Calculated properties

Task: estimate the transition-state theory on HSE06-D3(BJ)//r2SCAN+rVV10 with a CCSD(T) cluster correction result for the etch step (*O)SiF3 + Cl(g) → *O• + SiClF3(g) (Cl• breaking the last Si-O back bond, from the Si side; once the site has reacted with 2 HF) on (101) surface of α-cristobalite SiO2 with 4.9 F/nm² (cell area 1.63 nm²) (remark: this method missed its lab check on barriers; semilocal DFT tends to lower or remove radicals' barriers).
Answer: log10 k (k in s⁻¹) at 25 °C, starting from the adsorbed state -21.3 and log10 k (k in s⁻¹) at 250 °C, starting from the adsorbed state -6.6